Simulation summary

We ran DFT-PBEsol on the tetragonal LaNiRuGe2 (100) surface [I-4m2] (10.2 Å film) and found that its surface energy is 1.56 J/m2.
We ran rMS-RPBEl on a (10-10)-oriented film of ordered Ba0.5Sr0.5 (about 11 Å thick, with Ca for the outermost Ba) and found that its work function is 2.52 eV.
When orthorhombic WPd3 [Pmmn] is calculated with EAM (force field), the shear modulus (Hill average) is 37.56 GPa, the Young's modulus (Hill average) is 105.3 GPa, the Poisson's ratio (Hill average) is 0.402, the longitudinal speed of sound in a polycrystal is 4.169 km/s, the transverse speed of sound in a polycrystal is 1.686 km/s and the elastic Debye temperature is 226.5 K.
When the monoclinic Sc6GeTe5 (010) surface [C2/m] (12.2 Å film) is calculated with HSEsol, the theoretical band gap is 0.00 eV.
We ran r²SCAN+D3(BJ)-ATM on V substituting for Cu in L12 PdCu3 [Pm-3m] (1 in 24) and found that its density of states within about 0.4 eV of the Fermi level is 0.361 states/eV per atom, its spin polarisation near the Fermi level is 17.09 %, its net spin moment of the cell is 1.495 μB and its largest spin moment on one atom is 1.520 μB.
We ran DFT-r2SCAN on the (111) surface of Y6In2C [Fm-3m] (11.2 Å film) and found that its work function is 3.64 eV.
We ran DFT-HSE06 on the hexagonal Mg2FeGa3 (10-10) surface [P63/mmc] (4.5 Å film) and found that its magnetic moment is 0.52 μB/atom.
When Ta5Si3 [Fmmm] is calculated with DFT (LDA), the density of states within about 0.4 eV of the Fermi level is 0.364 states/eV per atom.